Computed values

NiPtGa in Pnma, No. 62 / r2SCAN meta-GGA / average Ni Bader charge 0.04 e / average Pt Bader charge -0.72 e / average Ga Bader charge 0.68 e
KNa2At3 in I4/mmm, No. 139 / r²SCAN+rVV10 / mean atoms-in-molecules (AIM) basin volume for K 21.3 Å3 / mean atoms-in-molecules (AIM) basin volume for Na 11.3 Å3 / mean atoms-in-molecules (AIM) basin volume for At 64.5 Å3